DFT results

With PBE+D3(BJ), we obtain for SiGe₃N₄O₂ (space group P1) (uniaxial strain ε = +1.6% along [010]) a calculated Eg of 2.99 eV.
With DFT-PBEsol, we obtain for In₂GaAlS₅O (space group Cm) (uniaxial strain ε = -2.4% along [010]) an average electron effective mass of 0.19 m_0.